We ran r2SCAN on D019 Ti₃Ga (P6₃/mmc, no. 194) and found that its modulus of elasticity in shear is 59 GPa and its elastic modulus (E) is 154 GPa.

We ran Meep, on r²SCAN on Fe₃Ag (Pm-3m, no. 221) and found that its wire-grid PER at 365 nm is 25.6 dB and its wire grid polarizer transmission (365 nm) is 67 %.